When Ca1 Sr4 Zn1 [P4/mmm, tetragonal] is calculated with r²SCAN+SOC, the atomic volume is 44.6 Å^3/atom.
When Cl_Br in Br6 Cs2 Ti1 Tl1 [I4/mmm, tetragonal] (substituted fraction x = 1/18) is calculated with DFT (PBEsol), the cell spin magnetic moment is 3 Bohr magnetons and the maximum site-projected spin moment is 0.875 Bohr magnetons.
When Be1 Te4 Zn3(1 0 0) surface [I-42m, tetragonal] (11.9 Å slab) is calculated with DFT (PBEsol), the ionisation energy is 5.47 eV.
We ran HSE06 hybrid DFT on Cs2 F6 Ru1 Tl1(1 1 0) surface [Fm-3m, cubic] (13.0 Å slab) and found that its net spin moment is 0.10 Bohr magnetons per atom.
We ran DFT (PBEsol) on Ba5 Se4 Te1 [Immm, orthorhombic] and found that its harmonic mean of the directional hole effective masses is 0.477 m_0.
When V_Zn[0] (site 1 of 2) in Cd1 Mg1 O4 Zn2 [I-4, tetragonal] (supercell of 32 atoms) is calculated with MS0, the calculated largest gap near EF is 0.941 eV and the calculated E_LUMO − E_HOMO is 0.941 eV.
We ran r2SCAN meta-GGA on a neutral V vacancy (12-fold site) in Ti5V8 [R-3m] (52-atom cell, Ti-rich) and found that its formation energy is 0.35 eV.
When Ga_Au in Au1 C1 Ni3 [Pm-3m, cubic] (substituted fraction x = 1/8) is calculated with vdW-DF-cx, the density of states N(E) averaged over approximately EF ± 0.4 eV is 0.810 states/eV per atom and the maximum site-projected spin moment is 0.001 Bohr magnetons.
We ran HSE06+BSE on Bi1 Cu1 F2 S1(1 1 0) surface [Cmcm, orthorhombic] (3.7 Å slab) and found that its electron–hole binding energy of the lowest direct excitonic state is 1.672 eV and its energy of the lowest optically active exciton is 2.206 eV.
We ran optB88-vdW on Pd1 Zn3(1 0 0) surface [I4/mmm, tetragonal] (5.5 Å slab) (remark: doubtful: it includes the strain energy of another functional's geometry) and found that its E_surf is 1.29 J/m2.
When Fe_Ga in As8 Ga3 In5 [P3m1, trigonal] (substituted fraction x = 1/6) is calculated with HSE06 hybrid DFT (remark: doubtful: the moment doesn't fit the electron count, so bands are partly filled on this k-mesh), the calculated E_LUMO − E_HOMO is 0.000 eV, the cell spin magnetic moment is 4.5 Bohr magnetons and the maximum site-projected spin moment is 3.741 Bohr magnetons.
When O_i[0] in β-MnO2 (supercell of 24 atoms) is calculated with DFT (PBEsol), the density of states N(E) averaged over approximately EF ± 0.4 eV is 0.335 states/eV per atom, the cell spin magnetic moment is 0.006 Bohr magnetons and the maximum site-projected spin moment is 2.073 Bohr magnetons.
We ran r2SCAN meta-GGA on Ca2 O3 Zn1 [Immm, orthorhombic] and found that its E_f is -2.60 eV per atom.
When a nanosheet of Ge1 P1 [R-3m, rhombohedral] (1-layer slab) is calculated with optB86b-vdW, the ionisation energy is 5.92 eV.
When Cd substituting for In in Ti3Ir4In [P4/mmm] (1 in 4) is calculated with r2SCAN meta-GGA, the density of states N(E) averaged over approximately EF ± 0.4 eV is 0.566 states/eV per atom.
When Au6 Ni1 Pd1(1 0 0) surface [I4/mmm, tetragonal] (4.0 Å slab) is calculated with HISS, the net spin moment is 0.13 Bohr magnetons per atom.
We ran PBEsol+DMFT on C3 Co6 In1 Mg2 Ru3 [C2/m, monoclinic] and found that its largest local d moment surviving at long times in the paramagnet is 0.523 Bohr magnetons, its maximum equal-time d-shell moment is 1.483 Bohr magnetons and its mass enhancement m*/m is 1.922.
When Ag1 Cl3 Mg1(11-20) surface [R-3, rhombohedral] (13.0 Å slab) is calculated with HSE06 hybrid DFT, the ionisation energy is 7.91 eV.
When Co2NiCuAl4 [Pmm2] is calculated with HSE12s, the density of states N(E) averaged over approximately EF ± 0.4 eV is 0.180 states/eV per atom.
When C4 Hf2 Ti1 W1 [R3m, rhombohedral] is calculated with v2-sregTM, the density of states N(E) averaged over approximately EF ± 0.4 eV is 0.246 states/eV per atom.
When CsCl-type SmTl is calculated with DFT (PBEsol), the net spin moment is 2.97 Bohr magnetons per atom.
When the (10-11) surface of Cs2Sb2Al2O7 [P-3m1] (8.7 Å film) is calculated with DFT-LDA, the ionisation energy is 4.86 eV.
When CaScZnGa [F-43m] is calculated with DFT (PBEsol), the density of states N(E) averaged over approximately EF ± 0.2 eV is 0.531 states/eV per atom, the Fermi velocity averaged over the Fermi surface is 4.245 10⁵ m/s, the G_VRH is 37.89 GPa, the Hill Young's modulus EH is 93.75 GPa, the elastic constant C11 is 89.80 GPa and the elastic constant C12 is 44.26 GPa.
We ran r2SCAN meta-GGA on Fe2 Pd5 Pt2(0 1 0) surface [C2/m, monoclinic] (7.6 Å slab) and found that its E_surf is 1.94 J/m2.
When Hf1 N4 Nb2 V1 [P3m1, trigonal] is calculated with PET-OMat-S (machine-learned potential), the E_f is -1.19 eV per atom.
When HfVCo4 [F-43m] is calculated with r2SCAN meta-GGA, the density of states N(E) averaged over approximately EF ± 0.4 eV is 1.011 states/eV per atom, the spin polarization near the Fermi level is -22.95 % and the maximum site-projected spin moment is 1.658 Bohr magnetons.
When In_Y[0] in In4 La1 Sc1 Y2 [R-3m, rhombohedral] (relative to the pure elements, supercell of 32 atoms) is calculated with DFT (PBEsol), the formation energy is 0.43 eV.
When a (101)-oriented film of Cu4 Ni2 Y1 (~8 Å thick, indexed on the ordered crystal's axes, outermost Cu replaced by Pd) is calculated with HSE06 hybrid DFT (remark: doubtful), the density of states N(E) averaged over approximately EF ± 0.2 eV is 0.412 states/eV per atom.
When Si_Ge[0] (site 5 of 7) in C4 Ge7 Si1 [P3m1, trigonal] (relative to the pure elements, supercell of 36 atoms) is calculated with HSE06 hybrid DFT (remark: doubtful: it includes the strain energy of another functional's geometry), the formation energy is -0.49 eV.
In the lab, bulk LaSb2 (Cmce) shows a band gap of 0 eV (a metal, no gap). We ran HSE06 hybrid DFT on the (100) surface of LaSb2 [P4/nmm] (13.6 Å film) and found that its calculated electronic band gap is 0.00 eV.
When the (11-20) surface of Ba2Pd6CuP [R-3m] (10.2 Å film) is calculated with HSE06 hybrid DFT (remark: doubtful: it includes the strain energy of another functional's geometry), the E_surf is 0.80 J/m2.
When Bi_Cu in delafossite LaCuO2 (substituted fraction x = 1/8) is calculated with r2SCAN meta-GGA, the lattice constant a is 3.849 angstrom, the unit-cell edge length c is 17.30 angstrom, the mean dopant-site bond length (CN = 2) is 2.257 angstrom and the change in average atomic volume is 2.254 %.